Computed values

Li2CdGeS4 (Pmn21), (110) surface by DFT (r2SCAN) => γ_surf 0.34 J m-2
monoclinic CuBe15O16 (Cm), (021)-oriented surface by DFT (r2SCAN) => γ_surf 1.38 J m-2
tetragonal W2MnB2 (P4/mbm), (301)-oriented surface by DFT (r2SCAN) => γ_surf 3.35 J m-2
tetragonal Ti2NbMo2 (I4/mmm), (001)-oriented surface by DFT (r2SCAN) => γ_surf 1.56 J m-2
trigonal Hf2Ti3N4 (P-3m1), (10-12)-oriented surface by DFT (r2SCAN) => γ_surf 2.07 J m-2
monoclinic Ba3Zn2P4 (C2/m), (11-1)-oriented surface by DFT (r2SCAN) => γ_surf 0.61 J m-2
Lu5Si3C (P63/mcm), (11-21) surface by DFT (r2SCAN) => γ_surf 1.43 J m-2
ThCo2Ge2 (I4/mmm), (105) surface by DFT (r2SCAN) => γ_surf 1.44 J m-2
hexagonal perovskite Ba3MgRu2O9, (11-26)-oriented surface by DFT (r2SCAN) => γ_surf 1.20 J m-2
tetragonal LaAuBi2 (P4/nmm), (001)-oriented surface by r2SCAN+rVV10 => γ_surf 0.87 J m-2
monoclinic Na2Sn2Se3 (P2_1/c), (110)-oriented surface by r2SCAN+rVV10 => γ_surf 0.37 J m-2
4H-BaRhO3, (10-10)-oriented surface by DFT (r2SCAN) => γ_surf 0.93 J m-2
orthorhombic CsBaI3 (Pnma), (101)-oriented surface by r2SCAN+rVV10 => γ_surf 0.19 J m-2
MnP-type PtGe, (210)-oriented surface by DFT (r2SCAN) => γ_surf 1.07 J m-2
Pb5Bi2S8 (Cmcm), (001) surface by DFT (r2SCAN) => γ_surf 0.20 J m-2
monoclinic Na3GaS3 (P2_1/c), (001)-oriented surface by DFT (r2SCAN) => γ_surf 0.33 J m-2
Mg5Ag3 (I4/mcm), (301) surface by DFT (r2SCAN) => γ_surf 0.98 J m-2
orthorhombic ordered Ba0.25Ca5.75SnO8 (Cmmm), (110)-oriented surface by DFT (r2SCAN) => γ_surf 0.71 J m-2
SrNbO3 (Pnma), (100) surface by r2SCAN+rVV10 => γ_surf 1.65 J m-2
tetragonal HfCuGe (I4/mmm), (112)-oriented surface by DFT (PBEsol) => γ_surf 1.70 J m-2
orthorhombic Tb2Zn2Ga3 (Cmcm), (170)-oriented surface by DFT (r2SCAN) => γ_surf 1.24 J m-2
tetragonal AgTaN2 (I-42d), (111)-oriented surface by DFT (r2SCAN) => γ_surf 1.68 J m-2
orthorhombic Cu2ZnSnSe2S2 (Fmm2), (001)-oriented surface by DFT (r2SCAN) => γ_surf 0.37 J m-2
orthorhombic La3AlSe6 (Cmc2_1), (021)-oriented surface by DFT (r2SCAN) => γ_surf 0.50 J m-2